We ran r2SCAN+U+rVV10 on KCoVO4 (potassium cobalt vanadium oxide) [R-3] and found that its energy of formation is -2.09 eV per atom.
We ran DFT-r2SCAN on YScFe4 intermetallic [F-43m] and found that its energy of formation is -0.04 eV per atom.
When Zn3Ga2Te2O12 [C2] is calculated with DFT-r2SCAN, the energy of formation is -1.50 eV per atom.
We ran DFT-r2SCAN on LaMoO3 [R-3c] and found that its energy of formation is -2.79 eV per atom.
When SrV2Sb2 (strontium vanadium antimonide) [I4/mmm] is calculated with DFT-r2SCAN, the energy of formation is -0.49 eV per atom.
When TlC4Cl [P1] is calculated with r2SCAN+rVV10, the energy of formation is -0.34 eV per atom.
When Li2CrCl4 (lithium chromium chloride) [Cmmm] is calculated with DFT-PBE, the energy of formation is -1.46 eV per atom.
When SrMnO3 [Pnma] is calculated with DFT-r2SCAN, the energy of formation is -2.60 eV per atom.
When ZrOTe [P2_13] is calculated with r2SCAN+rVV10, the energy of formation is -2.23 eV per atom.
When CsCuS2 (cesium copper sulfide) [Immm] is calculated with DFT-r2SCAN, the energy of formation is -0.57 eV per atom.
We ran r2SCAN+rVV10 on TlPb2InSe4 (thallium lead indium selenide) [Cmcm] and found that its energy of formation is -0.57 eV per atom.
When YBiTe3 (yttrium bismuth telluride) [R-3m] is calculated with r2SCAN+rVV10, the energy of formation is -0.94 eV per atom.